Simulation summary

Task: estimate the r²SCAN result for a (100) slab of orthorhombic Y$_{2}$Ti$_{3}$O$_{7}$S$_{2}$ (Amm2).
Answer: γ$_{surf}$ 1.1 J/m²

Task: estimate the r2SCAN+rVV10 result for the (151) surface of Pd3Au6Sn (Cmmm).
Answer: γ$_{surf}$ 1.3 J/m²

Q: What does r²SCAN give for the (01-12) surface of MoTe15O48 (R-3)?
A: The γ$_{surf}$ is 1.4 J/m².

Q: What does r²SCAN give for a (0001) slab of hexagonal HfTi$_{2}$AlC$_{2}$ (P6$_{3}$/mmc)?
A: The γ$_{surf}$ is 2.1 J/m².

Q: What does r2SCAN+rVV10 give for a (310) slab of tetragonal RbKSn$_{2}$ (I4$_{1}$/acd) (remark: may be polar)?
A: The γ$_{surf}$ is 0.4 J/m².

Q: What does r2SCAN+rVV10 give for a (0001) slab of rhombohedral InNb$_{2}$S$_{4}$ (R$\bar{3}$m)?
A: The γ$_{surf}$ is 0.2 J/m².

Task: estimate the r²SCAN result for a (110) slab of orthorhombic Zn$_{3}$SbTe$_{2}$ (Cmc2$_{1}$).
Answer: γ$_{surf}$ 0.3 J/m²

Task: estimate the r²SCAN result for a (211) slab of cubic Ti$_{2}$FeCo (Fm$\bar{3}$m).
Answer: γ$_{surf}$ 2.7 J/m²